We ran r2SCAN meta-GGA on PtSc<sub>6</sub>Se<sub>5</sub> [C2/m] and found that its interband imaginary permittivity ε″ at 0.5 eV is 35, its interband imaginary permittivity ε″ at 0.75 eV is 29, its interband imaginary permittivity ε″ at 1 eV is 21, its interband imaginary permittivity ε″ at 1.25 eV is 19, its interband imaginary permittivity ε″ at 1.5 eV is 15 and its interband imaginary permittivity ε″ at 2 eV is 7.8.
We ran r2SCAN meta-GGA on Ge<sub>7</sub>InZr<sub>4</sub> [I-4m2] and found that its interband imaginary permittivity ε″ at 3 eV is 20 and its interband imaginary permittivity ε″ at 5 eV is 13.
When GaSb<sub>2</sub>Sm [C222<sub>1</sub>] is calculated with r2SCAN+rVV10, the interband imaginary permittivity ε″ at 3 eV is 18 and the interband imaginary permittivity ε″ at 5 eV is 8.9.
When FeMoV<sub>2</sub> [P4/mmm] is calculated with r2SCAN meta-GGA, the interband imaginary permittivity ε″ at 0.5 eV is 52, the interband imaginary permittivity ε″ at 0.75 eV is 48, the interband imaginary permittivity ε″ at 1 eV is 43, the interband imaginary permittivity ε″ at 1.25 eV is 33, the interband imaginary permittivity ε″ at 1.5 eV is 29 and the interband imaginary permittivity ε″ at 2 eV is 33.
We ran r2SCAN meta-GGA on Nb<sub>5</sub>Si<sub>3</sub> [I4/mcm] and found that its interband imaginary permittivity ε″ at 0.5 eV is 69, its interband imaginary permittivity ε″ at 0.75 eV is 48, its interband imaginary permittivity ε″ at 1 eV is 39, its interband imaginary permittivity ε″ at 1.25 eV is 31, its interband imaginary permittivity ε″ at 1.5 eV is 25 and its interband imaginary permittivity ε″ at 2 eV is 20.
We ran r2SCAN meta-GGA on CoCuPt<sub>6</sub> [Fm-3m] and found that its interband imaginary permittivity ε″ at 0.5 eV is 95, its interband imaginary permittivity ε″ at 0.75 eV is 114, its interband imaginary permittivity ε″ at 1 eV is 80, its interband imaginary permittivity ε″ at 1.25 eV is 49, its interband imaginary permittivity ε″ at 1.5 eV is 32 and its interband imaginary permittivity ε″ at 2 eV is 22.
When GdHg<sub>3</sub> [P6<sub>3</sub>/mmc] is calculated with r2SCAN meta-GGA, the interband imaginary permittivity ε″ at 3 eV is 11 and the interband imaginary permittivity ε″ at 5 eV is 4.9.
When Co<sub>2</sub>SnZn [Fm-3m] is calculated with r2SCAN meta-GGA, the interband imaginary permittivity ε″ at 3 eV is 8.9 and the interband imaginary permittivity ε″ at 5 eV is 9.0.
When HfLaSn<sub>3</sub> [P6<sub>3</sub>/mmc] is calculated with r2SCAN meta-GGA, the interband imaginary permittivity ε″ at 0.5 eV is 28, the interband imaginary permittivity ε″ at 0.75 eV is 37, the interband imaginary permittivity ε″ at 1 eV is 41, the interband imaginary permittivity ε″ at 1.25 eV is 30, the interband imaginary permittivity ε″ at 1.5 eV is 23 and the interband imaginary permittivity ε″ at 2 eV is 29.
When AuIn<sub>4</sub>S<sub>3</sub> [Pmmn] is calculated with r2SCAN+rVV10, the interband imaginary permittivity ε″ at 0.5 eV is 26, the interband imaginary permittivity ε″ at 0.75 eV is 23, the interband imaginary permittivity ε″ at 1 eV is 22, the interband imaginary permittivity ε″ at 1.25 eV is 12, the interband imaginary permittivity ε″ at 1.5 eV is 8.3 and the interband imaginary permittivity ε″ at 2 eV is 9.7.
We ran r2SCAN meta-GGA on PdPtZn<sub>3</sub> [Cmcm] and found that its interband imaginary permittivity ε″ at 3 eV is 7.1 and its interband imaginary permittivity ε″ at 5 eV is 7.7.
When Ta5GaP2 [I4/mcm] is calculated with r2SCAN meta-GGA, the interband imaginary permittivity ε″ at 3 eV is 14 and the interband imaginary permittivity ε″ at 5 eV is 13.
We ran r2SCAN meta-GGA on HfMg<sub>2</sub>Rh<sub>4</sub>Ti [P4/mmm] and found that its interband imaginary permittivity ε″ at 0.5 eV is 90, its interband imaginary permittivity ε″ at 0.75 eV is 72, its interband imaginary permittivity ε″ at 1 eV is 55, its interband imaginary permittivity ε″ at 1.25 eV is 35, its interband imaginary permittivity ε″ at 1.5 eV is 25 and its interband imaginary permittivity ε″ at 2 eV is 10.
We ran r2SCAN meta-GGA on BaSr5Mg6 [Cmmm] and found that its interband imaginary permittivity ε″ at 0.5 eV is 67, its interband imaginary permittivity ε″ at 0.75 eV is 27, its interband imaginary permittivity ε″ at 1 eV is 13, its interband imaginary permittivity ε″ at 1.25 eV is 8.5, its interband imaginary permittivity ε″ at 1.5 eV is 9.0 and its interband imaginary permittivity ε″ at 2 eV is 12.
When HfPd<sub>2</sub>Sb [P6<sub>3</sub>/mmc] is calculated with r2SCAN meta-GGA, the interband imaginary permittivity ε″ at 3 eV is 15 and the interband imaginary permittivity ε″ at 5 eV is 8.4.
We ran r2SCAN meta-GGA on B<sub>4</sub>KPt<sub>4</sub> [I4/m] and found that its interband imaginary permittivity ε″ at 3 eV is 14 and its interband imaginary permittivity ε″ at 5 eV is 5.2.
When As<sub>7</sub>Re<sub>3</sub> [Im-3m] is calculated with r2SCAN meta-GGA, the interband imaginary permittivity ε″ at 0.5 eV is 23, the interband imaginary permittivity ε″ at 0.75 eV is 15, the interband imaginary permittivity ε″ at 1 eV is 3.8, the interband imaginary permittivity ε″ at 1.25 eV is 3.1, the interband imaginary permittivity ε″ at 1.5 eV is 3.0 and the interband imaginary permittivity ε″ at 2 eV is 15.
We ran r2SCAN meta-GGA on Ba<sub>2</sub>InSn<sub>3</sub> [Fmmm] and found that its interband imaginary permittivity ε″ at 0.5 eV is 24, its interband imaginary permittivity ε″ at 0.75 eV is 28, its interband imaginary permittivity ε″ at 1 eV is 23, its interband imaginary permittivity ε″ at 1.25 eV is 16, its interband imaginary permittivity ε″ at 1.5 eV is 13 and its interband imaginary permittivity ε″ at 2 eV is 17.
We ran r2SCAN meta-GGA on Pd<sub>2</sub>RhSn<sub>3</sub>Y<sub>3</sub> [P-62m] and found that its interband imaginary permittivity ε″ at 3 eV is 18 and its interband imaginary permittivity ε″ at 5 eV is 7.7.
We ran r2SCAN meta-GGA on HfRh<sub>2</sub>Y<sub>2</sub> [P4/mbm] and found that its interband imaginary permittivity ε″ at 3 eV is 16 and its interband imaginary permittivity ε″ at 5 eV is 7.4.
When AlRhTm [Pnma] is calculated with r2SCAN meta-GGA, the interband imaginary permittivity ε″ at 3 eV is 15 and the interband imaginary permittivity ε″ at 5 eV is 6.7.
We ran r2SCAN meta-GGA on Co<sub>2</sub>Si<sub>2</sub>Tb [I4/mmm] and found that its interband imaginary permittivity ε″ at 3 eV is 12 and its interband imaginary permittivity ε″ at 5 eV is 7.2.
We ran r2SCAN meta-GGA on Al<sub>16</sub>Ni<sub>3</sub>Y<sub>4</sub> [P4/mmm] and found that its interband imaginary permittivity ε″ at 3 eV is 20 and its interband imaginary permittivity ε″ at 5 eV is 8.4.
We ran r2SCAN meta-GGA on Ca2Rh3Si5 [C2/c] and found that its interband imaginary permittivity ε″ at 3 eV is 11 and its interband imaginary permittivity ε″ at 5 eV is 9.6.